Computed values

cubic ordered Mg2Si0.25Sn0.75 (Pm-3m), In_Sn defect, substituted fraction x = 1/6
functional: DFT (PBEsol)
ΔE_sub: 0.68 eV

trigonal platinum ditelluride (PtTe2) (P-3m1), Ca_Pt defect, substituted fraction x = 1/18
functional: DFT (LDA)
remark: doubtful: it includes the strain energy of another functional's geometry
ΔE_sub: -0.17 eV

MgCd2Hg2S5 (I-4m2), Al substituting for Mg, 1 in 5
functional: DFT (PBEsol)
ΔE_sub: 0.89 eV

tetragonal Rb2CrH5 (P4/mmm), Ni_Cr defect, substituted fraction x = 1/4
functional: DFT (LDA)
remark: not the ground state
ΔE_sub: -1.43 eV

rhombohedral Ta2Fe3Ni (R-3m), Mo_Ta defect, substituted fraction x = 1/8
functional: DFT (r2SCAN)
remark: doubtful: it includes the strain energy of another functional's geometry
ΔE_sub: 0.72 eV

Ni3Ti-type TiPd3, Mn_Pd defect (site 2 of 2), substituted fraction x = 1/36
functional: DFT (PBEsol)
ΔE_sub: 1.25 eV

ilmenite NiTiO3 (R-3), Ag substituting for Ni, 1 in 8
functional: r2SCAN+rVV10
remark: not the ground state; doubtful: it includes the strain energy of another functional's geometry
ΔE_sub: 3.29 eV

hexagonal La3AgSiSe7 (P63), Sb_Se defect (site 1 of 3), substituted fraction x = 1/28
functional: DFT (r2SCAN)
ΔE_sub: 2.93 eV

tetragonal V5Sb4 (I4/m), W_V defect (12-fold site), substituted fraction x = 1/15
functional: hybrid DFT (HSE06)
remark: doubtful: it includes the strain energy of another functional's geometry
ΔE_sub: 0.34 eV

In2S3 (R-3c), Co substituting for In, 1 in 12
functional: hybrid DFT (HSE06)
remark: doubtful: it includes the strain energy of another functional's geometry
ΔE_sub: 1.29 eV

cubic Mn2CoAl (F-43m), Ga_Co defect, substituted fraction x = 1/8
functional: r2SCAN+rVV10
remark: doubtful: the run may have ended in a false, metastable or unconverged electronic or spin state
ΔE_sub: 0.58 eV

rhombohedral calcium tin oxide (CaSnO3) (R-3), Lu_Ca defect, substituted fraction x = 1/8
functional: DFT (r2SCAN)
ΔE_sub: 0.28 eV